Simulation summary

| Formula | System | Functional | Remark | Adsorption energy (negative if bound) [eV] |
|---|---|---|---|---|
| acetic acid adsorbed on amorphous HfO2 with 6.7 F per nm² | coverage 0.84 × 10¹⁴ cm⁻², molecular state | RPA+rSE@PBEsol//r2SCAN+rVV10 | not checked against measurements; one small patch, and a learned potential made the glass; the surface is metastable, as it has a lower form; at best metastable, as a reacted form is lower in r2SCAN+rVV10; a bond of the surface opens | -1.53 |
| SiCl4 adsorbed on α-cristobalite SiO2(101) with 4.9 Si-CH3 per nm² | coverage 0.61 per nm², intact | rev-vdW-DF2//r2SCAN+rVV10 | not checked against measurements | -0.25 |